Computed values

r²SCAN run on Rb2PtO2 (space group I4/mmm, no. 139) finished: mean electron mass = 13.00 electron masses
r2SCAN+rVV10 run on WMoTe3Se (space group P-6m2, no. 187) finished: mean electron mass = 0.46 electron masses